Calculated properties

* In [P63/mmc], (0001) surface, 8.3 Å film: revPBE (remark: doubtful: it includes the strain energy of another functional's geometry) γ_surf 0.24 J/m^2; vs expt.: In (I4/mmm): mean surface energy = 0.63 J/m² (generally measured just below melting point)